LDA gives InAl2PAs2 (space group I-4m2) (remark: without LO-TO splitting) a highest optical phonon frequency at Γ of 404 cm^-1.
In experiments on unstrained PtO2 (α, P-3m1), the highest zone-centre phonon is 560 cm⁻¹ (Eg, highest of Raman-active modes only, Raman scattering). PBEsol gives beta-platinum dioxide (space group Pnnm) (ε_[001] = -1.5%, uniaxial) (remark: without LO-TO splitting) a highest optical phonon frequency at Γ of 706 cm^-1.
r2SCAN predicts that Hf1 N2 Sr1 (space group R3̄m) (at the lattice parameters of CaHfN₂) (remark: without LO-TO splitting) has a highest optical phonon frequency at Γ of 683 cm^-1.
HSE06 gives D1a WNi₄ (ε_[100] = +2%, uniaxial) (remark: without LO-TO splitting) a highest optical phonon frequency at Γ of 270 cm^-1.
PBEsol predicts that η-Ti₃N₂ (remark: without LO-TO splitting) has a highest optical phonon frequency at Γ of 562 cm^-1.
PET-OMat-S (machine-learned potential) predicts that B5N2P2As (space group I-4m2) (at 5 GPa) (remark: without LO-TO splitting) has a highest optical phonon frequency at Γ of 932 cm^-1.
PET-OMat-S+D3(BJ) (machine-learned potential) predicts that Al2 Mg1 Se4 (space group I422) (remark: without LO-TO splitting) has a highest optical phonon frequency at Γ of 416 cm^-1.
r2SCAN gives Nb4 Ti1 (space group C2/m) (remark: without LO-TO splitting) a highest optical phonon frequency at Γ of 187 cm^-1.
r2SCAN predicts that Br1 Ca1 I2 K1 (space group P1) (remark: without LO-TO splitting) has a highest optical phonon frequency at Γ of 200 cm^-1.
MACE-MPA-0+D3(BJ) (machine-learned potential) gives Ge2 Se6 Sn1 (space group C2/c) (remark: without LO-TO splitting) a highest optical phonon frequency at Γ of 269 cm^-1.
PET-MAD-S 1.6 (machine-learned potential) gives RbLiS (space group F-43m) (remark: without LO-TO splitting) a highest optical phonon frequency at Γ of 189 cm^-1.
r2SCAN predicts that N2 Si1 Sr1 (space group I4̄2d) (remark: without LO-TO splitting) has a highest optical phonon frequency at Γ of 943 cm^-1.
PBEsol gives full-Heusler VRu₂Si (remark: not the ground state; without LO-TO splitting) a highest optical phonon frequency at Γ of 302 cm^-1.
HSE06 predicts that Ag1 In1 Mn1 Zn1 (space group P4mm) (ε_[110] = -0.75%, uniaxial) (remark: doubtful: it relaxed to a cell whose proportions differ from the given one's by over 8%; without LO-TO splitting) has a highest optical phonon frequency at Γ of 181 cm^-1.
PBEsol gives As1 In2 P1 Se6 Te2 (space group P1) (remark: without LO-TO splitting) a highest optical phonon frequency at Γ of 402 cm^-1.
HSE06 gives Li3 Tl1 (space group Fm3̄m) (biaxially strained by +1% in the (111) plane, cell otherwise fixed) (remark: without LO-TO splitting) a highest optical phonon frequency at Γ of 342 cm^-1.
LDA gives Os1 Ti3 (space group Immm) (remark: without LO-TO splitting) a highest optical phonon frequency at Γ of 300 cm^-1.
r2SCAN predicts that Ba2 Bi1 O6 Os1 (space group R3̄) (ε_[11̄00] = +1.5%, uniaxial) (remark: not the ground state; without LO-TO splitting) has a highest optical phonon frequency at Γ of 728 cm^-1.
r2SCAN gives F6 Pb1 Zn1 (space group R3̄) (remark: without LO-TO splitting) a highest optical phonon frequency at Γ of 518 cm^-1.
PBEsol predicts that Cd2SnO4 (space group Pbam) (+2.25% uniaxial strain along [001]) (remark: without LO-TO splitting) has a highest optical phonon frequency at Γ of 582 cm^-1.
r2SCAN+D3(BJ) gives Bi1 Li1 O1 Se1 (space group P4/nmm) (remark: without LO-TO splitting) a highest optical phonon frequency at Γ of 482 cm^-1.
MACE-MPA-0 (machine-learned potential) predicts that Al1 Ga2 In1 Sb4 (space group C2/m) (remark: without LO-TO splitting) has a highest optical phonon frequency at Γ of 207 cm^-1.
MACE-MPA-0 (machine-learned potential) predicts that Ag4 Au1 (space group Immm) (remark: without LO-TO splitting) has a highest optical phonon frequency at Γ of 137 cm^-1.
PBEsol gives RbK5P2 (space group P3m1) (+1.5% biaxial strain in the (0001) plane, other dimensions held) (remark: without LO-TO splitting) a highest optical phonon frequency at Γ of 169 cm^-1.